Simulation summary

We ran DFT-r2SCAN on Ti$_{7}$Ga$_{2}$ in #164 and found that its bulk modulus B is 109 GPa. We ran DFT-r2SCAN on Y$_{4}$In$_{3}$ in #148 and found that its density of states at the Fermi energy is 0.74 per eV per atom. We ran DFT-r2SCAN on CaRhBi in Pnma and found that its atomic volume is 23.1 Å3/atom. When NiGeF$_{6}$ in #148 is calculated with r2SCAN+U, the site-averaged Ni spin moment (incl. induced contributions) is 2 Bohr magnetons.